Simulation summary

crystal	space group	method	computed least direct gap by G0W0 with spin-orbit coupling [eV]	computed excess of the least direct gap over the band gap by G0W0 with spin-orbit coupling [eV]
K2SnSi3O9·H2O	P21/c, no. 14	G0W0@r2SCAN (with r2SCAN's spin-orbit coupling added)	7.61	0.07
RaZrO3	Pm-3m, no. 221	G0W0@r2SCAN (with r2SCAN's spin-orbit coupling added)	5.19	0.11